Computed values

| compound | space group | system | theory | result |
|---|---|---|---|---|
| rutile TiO$_2$ | P4$_2$/mnm, no. 136 | Mn on the Ti site, charge 0, spin 3/2, about D2h symmetry | DD-PBE0 on HSE06 geometries | sum of Mn atomic spin populations 2.83 electrons; sum of O atomic spin populations 0.11 electrons; sum of Ti atomic spin populations 0.06 electrons |
| sinoite (Si$_2$N$_2$O) | - | Mn on the Si site, q = 0, S = 3/2, approximately C1 symmetry | PBEsol on HSE06 geometries | sum of Mn atomic spin populations 2.56 electrons; sum of N atomic spin populations 0.22 electrons; sum of O atomic spin populations 0.12 electrons; sum of Si atomic spin populations 0.10 electrons |